* outward diffusion of O at the ferromagnetic Co(0001) surface, weakest-bound of 2 O adatoms per supercell (4.2 atoms/nm²), from its preferred site 2.15 to 4.3 Å below the surface to its preferred subsurface site in the top 2.15 Å, others still adsorbed: BEEF-vdW + harmonic transition-state theory on rescaled rev-vdW-DF2 geometries and vibrations (remark: not checked against measurements; a lower route may have been missed) lg(k/s⁻¹) at 200 °C -1.7, lg(k/s⁻¹) at 300 °C 0.8, lg(k/s⁻¹) at 400 °C 2.6